When C₅H₄N₂O₂ (space group P2₁/m, no. 11) (under uniaxial strain of -3% in the [010] direction, other dimensions fixed) is calculated with optB88-vdW (remark: doubtful: the result may have an error that comes from the set-up or the analysis), the conduction-band effective mass is 3.17 m_0.

When Cs₂MnBr₄ (cesium tetrabromomanganate(II)) (space group I4/mmm, no. 139) is calculated with r2SCAN+rVV10 (remark: not the ground state), the conduction-band effective mass is 1.15 m_0.

When C₁₀H₁₄O₄Pt (space group P1̄, no. 2) (+1% biaxial strain in (001), no Poisson relaxation) is calculated with r2SCAN+rVV10 (remark: doubtful), the conduction-band effective mass is 2.70 m_0.

We ran DFT (PBEsol) on In₄GaP₅ (space group I4̄, no. 82) and found that its conduction-band effective mass is 0.06 m_0.

When C₅FeSe₅ (space group C2/c, no. 15) is calculated with rVV10, the conduction-band effective mass is 2.78 m_0.

When FeGa₃ (iron trigallide) (space group P4₂/mnm, no. 136) (sheared by +2.25% between the [100] and [001] axes) is calculated with DFT (r2SCAN), the conduction-band effective mass is 0.95 m_0.

When C₄H₈N₁₀O₈ (space group P1̄, no. 2) (+1.6% equibiaxial strain in (010)) is calculated with r2SCAN+D3(BJ) (remark: doubtful), the conduction-band effective mass is 4.36 m_0.

When AgCNSe (space group Pnnm, no. 58) (+1.2% equibiaxial strain in (010)) is calculated with DFT (PBEsol), the conduction-band effective mass is 0.43 m_0.

When InGa₂AlAs₄ (space group Pm, no. 6) (ε_[100] = -1.5%, uniaxial) is calculated with DFT (PBEsol) (remark: doubtful: the gap is so narrow that the bands may be inverted), the conduction-band effective mass is 0.03 m_0.

When BAl4As4Sb (space group I-4m2) is calculated with DFT (r2SCAN), the conduction-band effective mass is 0.21 m_0.

We ran SCAN+rVV10 on ZrSe₂O₆ (space group P3̄m1, no. 164) (remark: doubtful) and found that its conduction-band effective mass is 1.01 m_0.

When Ba₃HfTi₂O₉ (space group Amm2, no. 38) is calculated with DFT (r2SCAN), the conduction-band effective mass is 0.97 m_0.

We ran rVV10 on C₆H₁₁NO₂ (space group P1̄, no. 2) (under uniaxial strain of +1.5% in the [010] direction, other dimensions fixed) (remark: doubtful: a label or description may not fit the structure that was computed) and found that its conduction-band effective mass is 2.71 m_0.

We ran r2SCAN+D3(BJ) on In₄S₂Se₃Te (space group Pm, no. 6) (remark: doubtful: the gap is so narrow that the bands may be inverted) and found that its conduction-band effective mass is 0.31 m_0.

When Mg2PbZnTe4 (space group Pm) (on the lattice of Mg2HgZnTe4) is calculated with DFT (PBEsol) (remark: doubtful: the gap is so narrow that the bands may be inverted), the conduction-band effective mass is 0.29 m_0.

We ran DFT (PBEsol) on Ca₂ScAgS₄ (space group P2/m, no. 10) (remark: doubtful) and found that its conduction-band effective mass is 0.54 m_0.

When Cu3TaS3Te (space group R3m) (+1% uniaxial strain along [1-100]) is calculated with DFT (PBEsol) (remark: doubtful), the conduction-band effective mass is 1.16 m_0.

We ran TASK on CsKPdSe₂ (space group Imm2, no. 44) and found that its conduction-band effective mass is 0.95 m_0.

We ran DFT-LDA on Ga4Se3S (space group P63mc) (at 6 GPa) and found that its conduction-band effective mass is 0.33 m_0.

We ran r2SCAN+D3(BJ) on C₁₄H₈N₂ (space group P2₁, no. 4) (1.5 GPa) (remark: doubtful: two programs disagree under rVV10) and found that its conduction-band effective mass is 2.13 m_0.

We ran rMS-RPBEl on Ag2LiSbSe4 (space group I-42m) (remark: doubtful: the gap is so narrow that the bands may be inverted) and found that its conduction-band effective mass is 0.09 m_0.

When InSbSSe₂ (space group P3m1, no. 156) (ε_[112̄0] = -0.5%, uniaxial) is calculated with r2SCAN+D3(BJ), the conduction-band effective mass is 0.18 m_0.

When Mg₂SeS (space group P4̄m2, no. 115) (under uniaxial strain of -3% in the [100] direction, other dimensions fixed) is calculated with PBEsol+D3(BJ), the conduction-band effective mass is 0.26 m_0.

When ScAlO₃ (scandium aluminate) (space group P6₃/mmc, no. 194) is calculated with DFT-LDA, the conduction-band effective mass is 0.72 m_0.